Calculated properties

When a Be_{Si} center in quartz (silicon dioxide) [P3_221] (q = -1, S = 1/2, approximately C1 symmetry) is calculated with DD-PBE0 on HSE06 geometries, the net spin on all the Be atoms is -0.01 electrons, the net spin on all the O atoms is 1.01 electrons and the net spin on all the Si atoms is 0.00 electrons.

When an O atom (bonded to 2 In and 2 Zn at 2.00 to 2.25 Å) in amorphous InGaZnO4 (cooled at 3 K/ps) (defect-free, quenched sample 4) is calculated with LAK on r2SCAN geometries (remark: such values missed their lab check; a learned potential made the glass), the quadrupole coupling C_Q of ¹⁷O is 1.71 MHz.

When the reaction N-H* + SiCl4 → N-SiCl3* + HCl on a-Si3N4 slab terminated by NH2 (4.3 nm⁻²) and NH (4.3 nm⁻²) (1.16 nm² surface unit cell) is calculated with HSE06-D3(BJ)//r2SCAN+rVV10 (remark: r2SCAN+rVV10 missed its lab check on barriers; includes a surface proton's move; its edge-sharing tetrahedra may be unusually reactive; one patch of a glass that a learned potential made; the slab has a lower form), the activation barrier (from the adsorbed state) is 0.75 eV.

When the reaction Hf(NMe2)4 → C8H23HfN4* + H* (by C-H scission; Hf(NMe2)4 = tetrakis(dimethylamido)hafnium) at a full inhibitor layer of acetylacetone (enol) (bound by Hacac → C5H7O2* + ½ H2; 2.7 per nm²) on W(110) (clean surface) (1.48 nm² surface unit cell) is calculated with optB88-vdW//r2SCAN+rVV10 (remark: not checked against measurements; a product has no bond to the surface, and might desorb), the reaction energy (from the separated reactants to the adsorbed products) is 0.01 eV.

When the aqueous oxidation of the Si-H bond of SiH-H on an edge of a ten-atom cage cut from silicon and capped with H, as on a (100) face (a cluster model of silicon) by peracetic acid (stepwise oxidative pathway, 1 M etchant, 3 added explicit waters) is calculated with r2SCAN-D4/SMD//B3LYP-D4 (remark: this method missed its lab check; the change with temperature is unreliable), the log10 of the Eyring rate per bond in s⁻¹ (80 °C, 1 mol/L of etchant) is -1.3.

We ran harmonic transition-state theory on r2SCAN+rVV10//rev-vdW-DF2 on the surface reaction CH3C(CH)OH_ads → CH3C(CH)O_ads + H_ads on single-crystal Ru(10-15) (remark: the same calculation in rev-vdW-DF2 missed its lab check on barriers) and found that its log10 of the forward rate constant in s⁻¹ (200 °C) is 9.4, its log10 of the forward rate constant in s⁻¹ (300 °C) is 10.1, its log10 of the forward rate constant in s⁻¹ (400 °C) is 10.6 and its log10 of the backward rate constant in s⁻¹ (300 °C, per site at unit coverages) is 2.0.

We ran r2SCAN+rVV10//rev-vdW-DF2 on MoF6* → MoF5* + F* on Mo(110) precovered with 10.7 F/nm² (1.12 nm² surface supercell) (remark: the same calculation in rev-vdW-DF2 missed its lab check on clean surfaces' barriers; the layer has a lower arrangement that the search missed; the layer rearranges into a higher form than its reference, and a lower one may exist; DFT didn't follow the whole path; the clean surface's value is doubtful) and found that its energy of the transition state less that on the clean surface, both relative to the gas is 0.58 eV.

We ran r2SCAN ΔSCF on the Si_{Al}-V_{Al} associate in aluminium nitride (AlN) (charge -2, atom: N with 3 Al at 1.78 to 1.80 Å, 2.1 Å from the defect) (remark: such values missed their lab check) and found that its core-level N 1s binding-energy shift (relative to the perfect crystal) is -2.64 eV, its initial-state part of the N 1s shift (relative to the perfect crystal) is -2.56 eV and its final-state (screening) part of the N 1s shift (relative to the perfect crystal) is -0.08 eV.

We ran HSE06 on a missing O atom near the interface of Al2O3 with 4H-SiC(0001) (4.3 Å from the C-face 4H-SiC (000-1) interface (interface 2) into the amorphous Al2O3, bonded to 3 Al) (remark: one site in one model; a metastable level; this method missed its lab check) and found that its transition level above valence band of 4H-SiC (+1/0) is 1.47 eV, its transition level below conduction band of 4H-SiC (+1/0) is 1.67 eV, its transition level above valence band of amorphous Al2O3 (+1/0) is 3.52 eV and its transition level below conduction band of amorphous Al2O3 (+1/0) is 1.92 eV.

When a free-standing (001) slab of polar orthorhombic (Pca21) Hf0.5Zr0.5O2 with 6 cation layers (c is the polar axis, cation planes alternate between Hf and Zr, top and bottom surfaces each have 1 O replaced by 1 × 2 Cl per cell (26 Å²), face names follow the as-cut polarization) is calculated with one-shot HSE06 on r2SCAN+rVV10 orbitals and geometries (remark: not checked against measurements; the film left that phase as it relaxed, and what it became depends on the search; rough, as the bare film leaves this phase), the energy change from the bare film (per O replaced by 2 Cl, taking up HCl and giving off H2O, negative if favorable) is -0.724 eV.

We ran RPBE//r2SCAN+rVV10 on the reaction Hf(HCOO)2* + F* + HCOOH(g) → Hf(HCOO)3* + HF(g) at a top Hf atom (originally bonded to 5 F and 1 O) on amorphous HfO2 with 6.7 F/nm² (surface unit cell of 1.19 nm²) (remark: not checked against measurements; a state may be metastable; one patch of a glass that a learned potential made; the surface is metastable, as it has a lower form) and found that its reaction energy of the ligand's uptake is 0.54 eV.

We ran transition-state theory on rev-vdW-DF2//r2SCAN+rVV10 on the etch step (*Si)3Si• + HBr(g) → (*Si)3SiBr + H(g) (the dangling bond taking Br from HBr) on Si(111), with one H on each top Si atom (1.15 nm² cell) (remark: r2SCAN+rVV10 missed its lab check on barriers; semilocal DFT tends to lower or remove radicals' barriers) and found that its log10 of the rate of crossing the barrier in s⁻¹ (from the gas at 1 Torr, per free site, 25 °C) is 1.7, its log10 of the rate of crossing the barrier in s⁻¹ (from the gas at 1 Torr, per free site, 250 °C) is 2.7, its log10 of the rate of crossing the barrier in s⁻¹ (from the gas at 1 Torr, per free site, 600 °C) is 3.4, its log10 of the rate constant of crossing the barrier in s⁻¹ (from the adsorbed state, 25 °C) is 5.2, its log10 of the rate constant of crossing the barrier in s⁻¹ (from the adsorbed state, 250 °C) is 8.9 and its log10 of the rate constant of crossing the barrier in s⁻¹ (from the adsorbed state, 600 °C) is 10.9.

When the ligand transfer F* + Al(CH3)3 → CH3* + AlF(CH3)2, which hands CH3 to a top Ga atom (originally bonded to 3 F and 2 O) on fluorinated β-Ga2O3(010), with 11.6 F per nm² (1.37 nm² cell) is calculated with r2SCAN+rVV10 (remark: the saddle may be that of another motion; the surface is metastable, as it has a lower form), the C-Ga distance at the transition state (a bond that the reaction forms) is 1.94 Å, the Al-F distance at the transition state (a bond that the reaction forms) is 2.75 Å, the Al-C distance at the transition state (a bond that the reaction breaks) is 2.94 Å, the F-Ga distance at the transition state (a bond that the reaction breaks, shorter of two) is 1.93 Å, the F-Ga distance at the transition state (a bond that the reaction breaks, longer of two) is 2.01 Å and the lower bound on the transition state's imaginary frequency is 53 cm-1.

When a Sn_{C} center in carbon (C) [Fd-3m] (charge state q = 0) is calculated with HSE06 (partly with r2SCAN force constants) + T-matrix and Boltzmann transport (remark: the same calculation in r2SCAN missed its lab check; from a small supercell, whose images affect the defect strongly), the threshold defect concentration (lowering the lattice thermal conductivity at 300 K by 10%) is 1e+18 cm⁻³ and the threshold defect concentration (lowering the lattice thermal conductivity at 300 K by 50%) is 1.6e+19 cm⁻³.

When an O atom (bonded to 2 Hf at 2.06 to 2.11 Å and 1 Zr at 2.14 Å; 2.7 Å from the defect's centre; 5.7 Å into the orthorhombic Hf0.5Zr0.5O2 from the interface) at an O vacancy (charge +1; spin moment 1 μB; 3.0 Å into the orthorhombic Hf0.5Zr0.5O2 from the interface) in a stack of o-phase Hf0.5Zr0.5O2(100) on an amorphous SiO2 layer is calculated with PBEsol ΔSCF on HSE06 geometries (remark: atoms' shifts narrowly missed their lab check; one small model of the interface; the alloy is an ordered stand-in; the mean of any spin-split line), the core-level O 1s binding-energy shift (relative to the mean line inside the orthorhombic Hf0.5Zr0.5O2 without the defect) is 0.09 eV.

When C6H6 on Rh(111) is calculated with rev-vdW-DF2 (remark: some starts fell apart, so it may be short-lived), the shortest bond from adsorbate C to surface Rh is 2.17 Å and the longest C-C bond length within the adsorbate is 1.46 Å.

When the loss of one H atom from adsorbed HCN to the Si/Ti-terminated Ti5Si3(0001) surface, leaving CN* and H* is calculated with harmonic transition-state theory on optB88-vdW//rev-vdW-DF2 (remark: the same calculation in rev-vdW-DF2 missed its lab check on barriers; the program warned about an electronic state; its magnetic state may differ from rev-vdW-DF2's), the log10 of the backward rate constant in s⁻¹ (300 °C, per site at unit coverages) is -3.4.

When the reaction BH3(g) → BH2* + H* (dissociative adsorption) at two neighbouring atoms of a step's edge (bare Si and bare Si) on 4H-SiC(000-1) with single-bilayer steps and hydrogen passivation everywhere but the reaction site (surface cell area 2.62 nm²) is calculated with HSE06-D3(BJ)//r2SCAN+rVV10 (remark: not checked against measurements; a structure isn't fully relaxed; its electronic state is in doubt), the reaction energy (from the separated reactants to the product) is -2.80 eV.

We ran transition-state theory on r2SCAN+rVV10 on a single Ag adatom on Ag(111) under 1.5% of biaxial compression (remark: not checked against measurements; only a scale, as the barrier is under 3 kT) and found that its rate per path of hopping in the easiest direction (25 °C) is 1.6e+11 s⁻¹, its rate per path of hopping in the easiest direction (100 °C) is 2.4e+11 s⁻¹, its rate per path of hopping in the easiest direction (250 °C) is 3.9e+11 s⁻¹ and its rate per path of hopping in the easiest direction (400 °C) is 5.1e+11 s⁻¹.

We ran B3LYP-D4/C-PCM on the first intermediate in the aqueous cleavage of the Si-N bond of SiF3-N(SiH3)2 (a cluster model of silicon nitride) by water (helped by NH3) (3 further explicit waters, etchant at 1 mol/L, associative path; at this point: adduct) and found that its Si-N distance (bond to the leaving group) is 1.736 Å, its Si-O distance (new bond) is 1.721 Å and its angle between the new bond and the bond to the leaving group is 123 degrees.

When the gas-phase reaction BiMe2F → BiMe2 + F is calculated with ωB97M(2)//PBE0-D3(BJ) (remark: not checked against measurements), the bond dissociation enthalpy at 298 K is 420.4 kJ/mol.

We ran r2SCAN on Pt at the coincidence boundary between Mo (001) and TiN (001) (substituting on the most open Mo site, one solute atom per 0.79 nm², matched at 8:9 surface cells, rotated by 45°, TiN strained by -0.7% and -0.7%) (remark: not checked against measurements; an idealized interface, with no sites tried inside the TiN) and found that its segregation energy from a substitutional site in bulk Mo (negative if bound) is -0.14 eV.

When a free pair of neutral cobalt and tungsten atoms (energies in the center-of-mass system, classical scattering by the repulsive branch of the lowest state identified) is calculated with scalar-relativistic LDA (remark: not checked against measurements), the momentum-transfer cross section (at 100 eV) is 3.84 Å², the momentum-transfer cross section (at 300 eV) is 2.59 Å², the momentum-transfer cross section (at 1000 eV) is 1.54 Å² and the momentum-transfer cross section (at 3000 eV) is 0.865 Å².

We ran scalar-relativistic r2SCAN on a free pair of neutral iodine and xenon atoms (lowest potential curve found, separated-atom asymptote set to zero) (remark: not checked against measurements) and found that its interaction energy (0.8 Å apart) is 814.7 eV, its interaction energy (0.9 Å apart) is 527.2 eV, its interaction energy (1 Å apart) is 346.7 eV, its interaction energy (1.1 Å apart) is 234.8 eV, its interaction energy (1.2 Å apart) is 163.4 eV and its interaction energy (1.3 Å apart) is 116.0 eV.